formula & symmetry & system & theory & result \\
\hline
C15 YCo$_2$ & - & - & BEEF-vdW & N(E) within ~0.4 eV of E$_F$ 1.161 states/eV per atom; spin polarization near the Fermi level -55.35 %; maximum site-projected spin moment 1.161 μ_B \\
TiRuRhAl (110) surface & F$\bar{4}$3m & 10.6 Å thin film & DFT (r2SCAN) & electron work function 4.46 eV \\
PuRh$_3$ (111) surface & Pm$\bar{3}$m & 4.5 Å thin film & SOGGA & electron work function 3.94 eV \\
PtZn$_3$ (100) surface & I4/mmm & 9.3 Å thin film & r²SCAN+SOC & N(E) within ~0.2 eV of E$_F$ 0.275 states/eV per atom \\